First-principles data

MgCdZn2TeSe3 [Cm], +1.5% shear strain between [010] and [001] / DD-r²SCANH / theoretical band gap: 2.6 eV
SnCoMn2 [F-43m], biaxially strained by +2% in the (111) plane / WC / theoretical band gap: 0.0 eV
AlW [Fd-3m] / HSEsol / theoretical band gap: 0.0 eV
ScPd2InGa2 [P-3m1] / r²SCAN+D3(BJ) / theoretical band gap: 0.0 eV
In2Ti6P [P-62m] / MS2 / theoretical band gap: 0.0 eV
BiZn2ScO6 [R3] / DD-RSH-CAM / theoretical band gap: 4.0 eV
VLi2NaS2Se2 [Cmm2] / r²SCAN / theoretical band gap: 1.9 eV
ordered LiMg0.75Zn0.25As [P-43m] / r²SCAN / theoretical band gap: 1.7 eV
NiCo2Ge2 [R3m], -1.6% [11-20] uniaxial strain / r²SCAN+SOC / theoretical band gap: 0.0 eV
ordered Hg0.2Zn0.8Te [P3m1] / GGA-PBEsol / theoretical band gap: 0.4 eV
GaAl4PAs4 [Imm2], at 3 GPa / HSE / theoretical band gap: 2.0 eV
SnSi4Ge2C [Cm], biaxially strained by -3% in the (001) plane / DFT-LDA / theoretical band gap: 0.0 eV